Calculated properties

crystal & symmetry & case & functional & remark & surface energy σ [J/m2] \\
\hline
InGa4N2As3 & R3m & (11-20) surface, 5.6 Å film & DFT-PBEsol & doubtful: the cell's symmetry or starting geometry may have kept it from a lower structure & 0.40 \\
(11-20)-oriented ordered Cd0.2Hg0.2Zn0.6Te surface & R3m & 8.8-Å-thick slab & HISS & doubtful: it includes the strain energy of another functional's geometry & 0.24 \\
(100)-oriented ScCoBN surface & P4/nmm & 4.9-Å-thick slab & DFT-PBEsol & - & 2.70 \\
(001)-oriented orthorhombic CaPbO3 surface & - & 11.3-Å-thick slab & r2SCAN+rVV10 & - & 1.25 \\
(100)-oriented ordered In0.8Ga0.2Te0.8Se0.2 surface & Imm2 & 6.4-Å-thick slab & DFT-PBEsol & - & 0.42 \\
(010)-oriented Ba3Au3Ag2 surface & Cmcm & 11.6-Å-thick slab & HSE03 & doubtful: it includes the strain energy of another functional's geometry & 0.40 \\
(11-20)-oriented Ti2Ru4PtAl3 surface & R3m & 6.4-Å-thick slab & DFT-PBEsol & - & 2.59 \\
delta-Pd2Al3 & P-3m1 & (11-20) surface, 6.3 Å film & MACE-MPA-0 (machine-learned potential) & - & 1.20 \\